First-principles data

Compound  Theory  Shortest bond between an Ru atom of the adsorbate and an Ru atom of the surface [Å]  max. Ru-C bond length (adsorbate) [Å]  Intramolecular C–C bond length of the adsorbed species [Å]
RuCp adsorbed on Ru(0001)  rev-vdW-DF2  2.44  2.28  1.43